Computed values

1. the reaction SiBr2(CH3)2* → SiBr(CH3)2* + Br* on Mo(110): rev-vdW-DF2 (remark: the barrier may be too low, as DFT didn't follow the whole path) r(Si···Br) of the scissile bond in the transition structure 2.45 Å, magnitude of the imaginary vibrational wavenumber at the saddle point, slab kept rigid 94 cm⁻¹, net adsorbate charge at the transition state from Bader analysis -0.22 e, ΔZPE‡ (forward) -0.02 eV
2. SiHBr2(ads) → SiHBr(ads) + Br(ads) on Si-terminated C54-phase TiSi2(111): rev-vdW-DF2 (remark: the saddle has no imaginary mode on a rigid slab) r(Si···Br) of the scissile bond in the transition structure 3.65 Å, net adsorbate charge at the transition state from Bader analysis -0.74 e, ΔZPE‡ (forward) -0.02 eV